## HfSiC2 (P63mc), -0.8% biaxial strain in the (0001) plane
SevenNet-0 (machine-learned potential) results
average volume per atom: 12.7 Å³ per atom